Simulation summary

compound; space group; system; theory; remark; result; measured
hexagonal Cu3Sn; P6_3/mmc; -; MACE-MPA-0 (machine-learned potential); -; formation energy per atom 0.0 eV atom⁻¹; Cu3Sn (ε): formation enthalpy -30 kJ/mol, or -0.0777 eV/atom
hexagonal WMoSe2S2; P-6m2; SL with (m, n) = (2, 2); MS2; doubtful: it includes the strain energy of another functional's geometry; formation energy per atom -0.7 eV atom⁻¹; -
HgZnSTe; P3m1; -; SevenNet-0 (machine-learned potential); -; bulk elastic modulus 44 GPa; -
InGaS2; -; sheet; rVV10; doubtful: it includes the strain energy of another functional's geometry; formation energy per atom -0.6 eV atom⁻¹; -